First-principles data

Cu$_{2}$CdSiSeSTe$_{2}$ (P1) by MS2 (remark: doubtful: it includes the strain energy of another functional's geometry) → E$_{mix}$ (ref. Cu$_{2}$CdSiS$_{2}$Te$_{2}$ and Cu$_{2}$CdSiSe$_{2}$Te$_{2}$, both C2) 0.612 meV atom⁻¹